DFT results

We ran PBE+D3(BJ) on bromine substituting for sulfur (Br_S) (site 2 of 3) in WMoS3Te in No. 156 (1 in every 12, with +3% equibiaxial strain parallel to (0001) in the ordered crystal's frame) and found that its energy of substitution is 1.6 eV.
We ran r2SCAN+D3(BJ) on the (010) surface of Ga3NPAs in No. 8 (3.7 Å slab) and found that its IP is 5.8 eV.
We ran HSE06@PBE on a neutral iodine interstitial (I_i) in ZnZrI6 in No. 146 (cell size N_atoms = 32) (remark: doubtful) and found that its theoretical largest energy gap near the Fermi level is 0.990 eV.
We ran rSCAN on Sb4S3Te3 in Cm and found that its electronic DOS in a window of about ±0.4 eV centered on the Fermi energy is 0.264 states/eV per atom.
We ran rSCAN on BaSrHfZrO6 in No. 15 and found that its theoretical energy band gap is 4.0 eV.
When ZrSnO4 in No. 141 is calculated with MACE-MPA-0+D3(BJ) (machine-learned potential), the volume per atom is 14 Å3/atom.
We ran GGA-PBE on a neutral N vacancy (site 4 of 4) in In5AlN6 in R3 (24-atom cell, from the pure elements) (remark: doubtful: it includes the strain energy of another functional's geometry) and found that its formation energy is 1.0 eV.
We ran r2SCAN meta-GGA on Li6AgZn in No. 166 (remark: doubtful: it includes the strain energy of another functional's geometry) and found that its enthalpy of formation is -0.1 eV atom⁻¹.
We ran GGA-PBE on the (110) surface of chalcopyrite AgInSe2 (10.7 Å slab) and found that its IP is 5.6 eV.
When the neutral barium vacancy (V_Ba) in BaZrO3 in No. 65 (referenced to the elemental phases, 30 atoms per supercell, biaxial ε_∥ = +0.8% in (110)) is calculated with DFT-LDA (remark: doubtful: it includes the strain energy of another functional's geometry), the formation energy is 9.4 eV.
When an atomically thin sheet of Sb2OTe2 in No. 12 (number of layers: 1) is calculated with PBE+D3(BJ), the electron effective mass m* is 0.79 m₀.
We ran GGA-PBEsol on the (100) surface of GaAl4Sb5 in No. 44 (4.3 Å slab) and found that its E_surf is 0.5 J/m².
We ran SevenNet-l3i5 (machine-learned potential) on a neutral S-on-Sn antisite (next to 2 S and 4 Se) in a sheet of SnSSe (36-atom cell, from the pure elements) and found that its formation energy is 2.9 eV.
When a sheet of PbI2 is calculated with revPBE, the IP is 6.4 eV.
When the (11-20) surface of MoP in P-6m2 (9.6 Å film) is calculated with GGA-PBEsol, the work function φ is 4.6 eV.
We ran GGA-PBEsol on the (100) surface of MnP in No. 62 (7.7 Å slab) and found that its average nearest-neighbour interatomic distance is 2.264 Å, its height difference between the highest and lowest nuclei in the film is 7.011 Å and its shortest nearest-neighbor distance is 2.257 Å.
We ran GGA-PBE on tin substituting for indium (Sn_In) in InF3 in No. 167 (12.5% Sn-doped) (remark: doubtful) and found that its total magnetization of the cell is 0.406 Bohr magnetons and its maximum local spin moment is 0.140 Bohr magnetons.
When TiSnSiO6 in No. 1 is calculated with r2SCAN meta-GGA, the electron effective mass m* is 1.21 m₀.
When arsenic substituting for selenium (As_Se) (next to 1 Cd, 2 Hg and 1 Zn) in Cd2ZnHgSSe3 in No. 6 (1 of 12 replaced) is calculated with GGA-PBEsol, the energy of substitution is 1.6 eV.
We ran GGA-PBE on the (11-20) surface of NiFe in No. 187 (4.9 Å slab) (remark: doubtful: it includes the strain energy of another functional's geometry) and found that its E_surf is 2.6 J/m².
When an atomically thin sheet of In2Ga4SeS5 in No. 8 (2-layer) is calculated with r2SCAN+D3(BJ), the average nearest-neighbour interatomic distance is 2.389 Å, the height difference Δz between the highest and lowest atoms is 13.16 Å and the mean interlayer spacing ⟨d⟩ is 8.015 Å.
When the (010) surface of Ge3SSeTe in No. 8 (5.9 Å slab) is calculated with DFT-LDA, the IP is 5.0 eV.
When Ca3CTe in No. 221 is calculated with MACE-MPA-0 (machine-learned potential), the compression modulus is 41 GPa.
As measured, bulk MoSe2 (P63/mmc) has a smallest direct gap of 1.57 eV (300 K, A exciton transition energy, exciton binding not added). When a sheet of 3R-MoSe2 in R3m (4 layers) is calculated with DFT-LDA, the theoretical minimum direct band gap is 1.317 eV.